compound & case & method & remark & infrared intensity (per cell, field normal to the surface) [km/mol] \\
\hline
OH-terminated α-cristobalite SiO$_2$(101) with 4.9 single Si-OH groups per nm² & band of the antisymmetric Si-H stretch of SiH2 bonded to Cl and O (one mode per cell) at the reacting site after the step O-SiMe3* + SiH2Cl2 → O-SiH2Cl* + SiMe3Cl (earlier: SiMe3(NMe2) binds at O-H and loses NMe2 as HNMe2), supercell cross-section 1.6 nm² & PBEsol & not checked against measurements; the product may have lower forms & 5.7 \\